Simulation summary

crystal  symmetry  method  result
Ca6SiBi2  P-62m  r2SCAN+rVV10  average partial charge on calcium by Bader partitioning 1.25 e; average partial charge on silicon by Bader partitioning -2.91 e; average partial charge on bismuth by Bader partitioning -2.31 e
Tl2SmErSe4  P2/m  r2SCAN+rVV10  average partial charge on thallium by Bader partitioning 0.57 e; average partial charge on samarium by Bader partitioning 1.85 e; average partial charge on erbium by Bader partitioning 1.89 e; average partial charge on selenium by Bader partitioning -1.22 e
CsBa2Al2F11  I4/mmm  DFT (r2SCAN)  average partial charge on cesium by Bader partitioning 0.95 e; average partial charge on barium by Bader partitioning 1.75 e; average partial charge on aluminum by Bader partitioning 2.63 e; average partial charge on fluorine by Bader partitioning -0.88 e
AgFeGe2O6  C2/c  r2SCAN+U  average partial charge on silver by Bader partitioning 0.71 e; average partial charge on iron by Bader partitioning 1.99 e; average partial charge on germanium by Bader partitioning 2.50 e; average partial charge on oxygen by Bader partitioning -1.28 e